ReSeTe (Pm) / HSE06+D3(BJ) / density of states N(E) averaged over approximately E$_F$ ± 0.2 eV 0.187 states/eV per atom / Voigt–Reuss–Hill shear modulus 34.09 GPa / Hill Young's modulus E$_H$ 86.23 GPa / VRH Poisson's ratio 0.265